Calculated properties

| compound | symmetry | method | remark | result |
|---|---|---|---|---|
| Mn$_3$Se$_4$ | P$\bar{1}$ | r²SCAN | - | elastic constant C$_{45}$ -1.8 GPa; elastic constant C$_{46}$ 5.1 GPa; elastic constant C$_{56}$ -0.6 GPa |
| Pd5AuH4 | C2/m | r²SCAN | - | density of states at the Fermi level 0.23 per eV per atom |
| Al$_2$TaSc | P4/mmm | r²SCAN | - | incompressibility 117 GPa |
| PdRh$_3$Sc$_4$ | P4/mmm | r²SCAN | - | E$_{form}$ -1.03 eV per atom |
| Fe$_2$AcSr$_3$O$_8$ | Amm2 | r²SCAN+U shifted to the HSE06 gap | - | long-wavelength refractive index 2.96; high-frequency dielectric constant ε$_∞$ 8.79; index of refraction at 589 nm 1.99; long-wavelength Δn 0.990; birefringence (λ = 589 nm) 1.041; energy at which direct absorption first reaches 1 per micrometre 0.96 eV |
| La2Rh4Bi3Sb | P-4m2 | r²SCAN | - | n(Sb 5p) per atom summed over filled states 3.3; mean energy of the filled antimony 5p states measured from the Fermi level -3.75 eV |
| Cr3Mn3P2 | C2 | r²SCAN | - | elastic constant C$_{44}$ 77.9 GPa; elastic constant C$_{55}$ 60.6 GPa; elastic constant C$_{66}$ 47.5 GPa; elastic constant C$_{15}$ 10.8 GPa; elastic constant C$_{25}$ -7.7 GPa; elastic constant C$_{35}$ -4.6 GPa |
| Pd$_3$CaP | Aea2 | r²SCAN | - | NN Pd–P separation 2.29 Å; NN Ca–Pd separation 2.98 Å |
| Sr2Rh3IrSb4 | P-4m2 | r²SCAN | - | plasma frequency 3.82 eV; rms Fermi velocity ⟨v_F²⟩^(1/2) 5.11 ×10⁵ m/s; product of resistivity and mean free path 18.3 ×10⁻¹⁶ Ω m²; lowest free-carrier plasma energy 2.26 eV; maximum plasma frequency 4.40 eV; electrical resistivity times electron mean free path (ρ·λ) for transport along the best axis 13.5 ×10⁻¹⁶ Ω m² |
| NiRuSe4 | P21/c | r²SCAN | - | largest sphere-integrated spin magnetic moment 1.19 μ_B; mean spin-splitting energy over the uppermost 1 eV of the occupied bands 0.081 eV; splitting between spin-up and spin-down bands averaged over the bottom 1 eV of empty states 0.072 eV; stabilization energy of the best altermagnetic state over the best competing magnetic state 21 meV per magnetic atom |
| Zr2AuZn | I4/mmm | r²SCAN | - | incompressibility 116 GPa |
| InZnAg$_2$Ca | Imm2 | r²SCAN | - | spectral position of the reflectivity minimum 690 nm; reflectivity at the dip wavelength 73 % |
| NiLa$_2$Ba$_2$Te$_2$O$_{12}$ | R$\bar{3}$ | r²SCAN+U | - | theoretical energy band gap 3.66 eV |
| Ni$_3$Nd$_4$O$_8$ | I4/mmm | r²SCAN+U | 4f levels left out; 4f moments left out | band gap pressure coefficient 5.6 meV/GPa; theoretical slope of E$_g$ versus the natural logarithm of volume -0.83 eV; theoretical dE_g^dir/d ln V -1.31 eV; log-log slope of magnetic moment versus volume 0.20; bulk modulus under hydrostatic loading 149 GPa |
| IrCa$_3$ | Pnma | r²SCAN | - | theoretical SOC-corrected band gap 0.00 eV |
| Zr | Ibam | r²SCAN | - | real permittivity ε′ at 633 nm -2.7; optical dielectric constant (imaginary part, 633 nm) 30 |
| Cr$_6$V$_5$Ta | Cmmm | r²SCAN | - | volume per atom 13.2 Å3/atom |
| EuOI (europium oxyiodide) | P4/nmm | r²SCAN+rVV10 | - | absolute value of the nuclear quadrupole coupling constant of iodine 163 MHz; frequency of the uppermost I NQR line 48.8 MHz |
| Al$_5$CuV$_6$ | Immm | r²SCAN | With all its spins parallel, the crystal lies 120 meV per spin above this order in r2SCAN, which is far less than in the model. So its spins don't follow the model, and none of these values can be relied on | critical temperature for antiferromagnetic order 1830 K; mean-field transition temperature T$_{MF}$ 2400 K; Curie–Weiss θ -1850 K; magnon bandwidth W 782 meV; spin-wave velocity v$_{sw}$ (maximum) 210 km s⁻¹ |
| PdSr$_2$Sb$_2$ | C2/m | r²SCAN+rVV10 | - | ρ × λ (worst axis) 109 ×10⁻¹⁶ Ω m² |
| C$_{28}$H$_{38}$Cl$_2$Cu$_2$N$_2$P$_2$PtS$_2$ | P$\bar{1}$ | r²SCAN+rVV10 | - | atomization energy per atom with SOC 4.54 eV per atom |
| CaCu3Mn3RuO12 | R-3 | r²SCAN+U | - | magnetic moment at the Cu site -0.53 μ_B; magnetic moment at the Mn site 2.93 μ_B; magnetic moment at the Ru site 1.24 μ_B |
| Rb3Ce2InSe6 | C2/m | r²SCAN+rVV10 | - | electric field gradient V$_{zz}$ at In 0.25 ×10²¹ V/m²; EFG asymmetry parameter η at the In site 0.71; absolute value of the nuclear quadrupole coupling constant of indium 4.66 MHz; frequency of the uppermost In NQR line 0.743 MHz |
| TiTeO$_3$F$_2$ | P2$_1$/m | r²SCAN+rVV10 | - | avg. Bader charge (Ti) 2.45 e; avg. Bader charge (Te) 2.54 e; avg. Bader charge (O) -1.19 e; avg. Bader charge (F) -0.72 e |
| Ni$_{16}$Nb$_6$Si$_7$ G phase | - | r²SCAN | - | real permittivity ε′ at 633 nm 1.2; optical dielectric constant (imaginary part, 633 nm) 28 |
| Na2ZnBe2O4 | C2/m | HSE | - | theoretical lowest direct bandgap 4.20 eV; theoretical SOC-corrected band gap 4.20 eV |
| ScBiAg$_2$Se$_4$ | P2/m | HSE | - | theoretical energy band gap 0.95 eV |
| TcBiBa$_2$O$_6$ | I4/m | r²SCAN | - | energy separation to the next valence band of the same spin 0.00 eV |
| K$_3$CoF$_6$ (potassium hexafluorocobaltate(III)) | C2/m | r²SCAN+U | - | net magnetic moment μ 0.00 μB/atom |
| AuLa$_2$Ca | Cmcm | r²SCAN | - | incompressibility 31 GPa |
| Bi$_2$CeCs$_3$Se$_6$ | C2/m | r²SCAN+rVV10 | - | magnetization 0.029 T |
| SbO$_5$P | C2/c | r²SCAN shifted to the HSE06 gap | - | energy at which direct absorption first reaches 1 per micrometre 5.26 eV; theoretical absorption onset relative to the band gap 0.42 eV; energy at which direct absorption first reaches 10 per micrometre 6.06 eV; 589 nm absorption coefficient due to k-conserving transitions 0.00 per μm; limiting efficiency of a 0.5-micrometre-thick solar cell based on the direct absorption spectrum 0.0 % |